At the r2SCAN+rVV10 shifted to the HSE06 gap level, Cs6InAs3 (P2_1/m) shows a calculated absorption threshold measured from the band-gap energy of 0.20 eV, an optical absorption edge at 10 μm⁻¹ (direct transitions only) of 1.93 eV, an optical absorption coefficient for vertical transitions at a wavelength of 589 nm of 13 per μm and a theoretical maximum power conversion efficiency of a 0.5 μm thick solar cell from direct absorption of 27.8 %.
At the r2SCAN shifted to the HSE06 gap level, NaZnP (P4/nmm) shows a calculated absorption threshold measured from the band-gap energy of 0.53 eV, an optical absorption edge at 10 μm⁻¹ (direct transitions only) of 3.20 eV, an optical absorption coefficient for vertical transitions at a wavelength of 589 nm of 0.0091 per μm and a theoretical maximum power conversion efficiency of a 0.5 μm thick solar cell from direct absorption of 11.7 %.
At the r2SCAN+rVV10 shifted to the HSE06 gap level, PbBr3 (C2/m) shows a calculated absorption threshold measured from the band-gap energy of 0.09 eV, an optical absorption edge at 10 μm⁻¹ (direct transitions only) of 2.73 eV, an optical absorption coefficient for vertical transitions at a wavelength of 589 nm of 0.00 per μm and a theoretical maximum power conversion efficiency of a 0.5 μm thick solar cell from direct absorption of 8.9 %.
At the r2SCAN+U+rVV10 shifted to the HSE06 gap level, CsBaFe2Br8 (P1) shows a calculated absorption threshold measured from the band-gap energy of 0.09 eV, an optical absorption edge at 10 μm⁻¹ (direct transitions only) of 3.13 eV, an optical absorption coefficient for vertical transitions at a wavelength of 589 nm of 0.18 per μm and a theoretical maximum power conversion efficiency of a 0.5 μm thick solar cell from direct absorption of 14.2 %.
At the r2SCAN+rVV10 shifted to the HSE06 gap level, SrLaAgTe2S (Cmcm) shows a calculated absorption threshold measured from the band-gap energy of 0.63 eV, an optical absorption edge at 10 μm⁻¹ (direct transitions only) of 2.87 eV, an optical absorption coefficient for vertical transitions at a wavelength of 589 nm of 0.45 per μm and a theoretical maximum power conversion efficiency of a 0.5 μm thick solar cell from direct absorption of 13.3 %.
According to r2SCAN shifted to the HSE06 gap with spin–orbit coupling, BeTe (R-3m) has a calculated absorption threshold measured from the band-gap energy of 1.50 eV, an optical absorption edge at 10 μm⁻¹ (direct transitions only) of 4.30 eV, an optical absorption coefficient for vertical transitions at a wavelength of 589 nm of 0.00 per μm and a theoretical maximum power conversion efficiency of a 0.5 μm thick solar cell from direct absorption of 0.4 %.
According to r2SCAN shifted to the HSE06 gap, AgNpO4 (P2_1/c) has a calculated absorption threshold measured from the band-gap energy of 0.11 eV, an optical absorption edge at 10 μm⁻¹ (direct transitions only) of 2.40 eV, an optical absorption coefficient for vertical transitions at a wavelength of 589 nm of 1.4 per μm and a theoretical maximum power conversion efficiency of a 0.5 μm thick solar cell from direct absorption of 18.2 %.
According to r2SCAN+rVV10 shifted to the HSE06 gap, VSe4 (C2/c) has a calculated absorption threshold measured from the band-gap energy of 0.16 eV, an optical absorption edge at 10 μm⁻¹ (direct transitions only) of 2.29 eV, an optical absorption coefficient for vertical transitions at a wavelength of 589 nm of 5.3 per μm and a theoretical maximum power conversion efficiency of a 0.5 μm thick solar cell from direct absorption of 26.0 %.